Simulation summary

SrAu$_3$Zn$_2$ (space group #191) | AM05 | D(E) averaged from about 0.2 eV below to about 0.2 eV above E$_F$: 0.386 states/eV per atom
In$_4$N$_2$PAs (space group #6) | WC | D(E) averaged from about 0.2 eV below to about 0.2 eV above E$_F$: 0.157 states/eV per atom
IrPtAl$_2$ (space group #47) | mBEEF | D(E) averaged from about 0.2 eV below to about 0.2 eV above E$_F$: 0.242 states/eV per atom | ⟨v$_F$⟩: 9.105 10⁵ m/s
A15 Ti$_3$Pd | LDA | D(E) averaged from about 0.2 eV below to about 0.2 eV above E$_F$: 1.294 states/eV per atom
SrZn$_5$ (space group #216) | r²SCAN+SOC | D(E) averaged from about 0.2 eV below to about 0.2 eV above E$_F$: 0.350 states/eV per atom
ordered ScP$_{0.25}$As$_{0.75}$ (space group #65), -3% uniaxial strain along [010] | AM05 | D(E) averaged from about 0.2 eV below to about 0.2 eV above E$_F$: 0.140 states/eV per atom
PdInO$_2$ (space group #166) | LDA | D(E) averaged from about 0.2 eV below to about 0.2 eV above E$_F$: 0.210 states/eV per atom | ⟨v$_F$⟩: 4.800 10⁵ m/s
Mg$_3$GeN (space group #221) | GGA-PBEsol | D(E) averaged from about 0.2 eV below to about 0.2 eV above E$_F$: 0.568 states/eV per atom
Ti2Ru4NiAl3 (space group P4mm) | HSE | D(E) averaged from about 0.2 eV below to about 0.2 eV above E$_F$: 0.280 states/eV per atom
Sc4Al3 (space group P6/mmm) | optB88-vdW | D(E) averaged from about 0.2 eV below to about 0.2 eV above E$_F$: 1.276 states/eV per atom
YPd$_2$Al$_3$ (space group #191) | HISS | D(E) averaged from about 0.2 eV below to about 0.2 eV above E$_F$: 0.353 states/eV per atom | Hill shear modulus: 75.35 GPa | modulus of elasticity (Hill average): 187.7 GPa | second-order elastic constant C$_{11}$: 205.7 GPa | second-order elastic constant C$_{12}$: 68.04 GPa | second-order elastic constant C$_{13}$: 75.19 GPa
KMnTe$_2$ (space group #119) | r²SCAN (remark: doubtful: it relaxed to a cell whose proportions differ from the given one's by over 8%) | D(E) averaged from about 0.2 eV below to about 0.2 eV above E$_F$: 0.382 states/eV per atom | ⟨v$_F$⟩: 4.057 10⁵ m/s | spin polarisation of the electronic states near the Fermi level: 98.44 % | maximum atom-resolved spin moment: 4.274 Bohr magnetons